Calculated properties

Calculations on H2O adsorbed on a full inhibitor layer of 1-hexyne (bound by BuCCH → C6H9* + ½ H2; 6.1 per nm²) on bare Cu(111) (1.48 nm² cell, gas at 10 Pa) with transition-state theory on optB88-vdW//r²SCAN+rVV10 (remark: r2SCAN+rVV10 missed its lab check on layers' densities and losses; includes a rearrangement of the surface) yield a log10 θ$_{eq}$ of the intact molecule at 250 °C, neglecting reactions of -10.7.
With transition-state theory on optB88-vdW//r²SCAN+rVV10, we obtain for the reaction HfCp(NMe2)3 → C11H22HfN3* + H* (by C-H scission, on the surface's metal atoms; HfCp(NMe2)3 = (cyclopentadienyl)tris(dimethylamido)hafnium) on Ru(0001) with O adatoms occupying 25% of the hcp hollow sites in a (2×2) array (1.01 nm² cell, gas at 10 Pa) (remark: r2SCAN+rVV10 missed its lab check on sticking probabilities; assumes that the H is carried off; crowded by its periodic images; the adsorbed molecule has a nearly broken bond; with estimated vibrations) a common logarithm of the net per-site reaction rate in s⁻¹ at 150 °C, competition from other reactions ignored of 4.1, a common logarithm of the net per-site reaction rate in s⁻¹ at 250 °C, competition from other reactions ignored of 4.1, a common logarithm of the net per-site reaction rate in s⁻¹ at 350 °C, competition from other reactions ignored of 4.0 and a common logarithm of the net per-site reaction rate in s⁻¹ at 450 °C, competition from other reactions ignored of 4.0.
With transition-state theory on HSE06-D3(BJ)//r²SCAN+rVV10, we obtain for MoOCl4 adsorbed on amorphous HfO$_2$ surface with an OH density of 6.7 nm⁻² (1.19 nm² cell) (remark: not checked against measurements; includes a rearrangement of the surface; one patch of a glass that a learned potential made) an Arrhenius parameter E$_a$ of molecular desorption at 250 °C of 2.18 eV, a log10 k$_{des}$ (k$_{des}$ in s⁻¹) for desorption of the intact molecule at 150 °C of -8.1, a log10 k$_{des}$ (k$_{des}$ in s⁻¹) for desorption of the intact molecule at 250 °C of -3.1, a log10 k$_{des}$ (k$_{des}$ in s⁻¹) for desorption of the intact molecule at 350 °C of 0.2 and a log10 k$_{des}$ (k$_{des}$ in s⁻¹) for desorption of the intact molecule at 450 °C of 2.6.
With transition-state theory on rev-vdW-DF2//r²SCAN+rVV10, we obtain for Mo(CO)6 adsorbed on a full inhibitor layer of hexafluoroacetylacetone (enol) (bound by Hhfac → C5HO2F6* + ½ H2; 2.8 per nm²), less one molecule per cell, on bare TiN(100) (1.78 nm² cell, gas at 10 Pa) (remark: not checked against measurements; its electronic state is in doubt; with estimated vibrations) a log10 θ$_{eq}$ of the intact molecule at 250 °C, neglecting reactions of -13.6.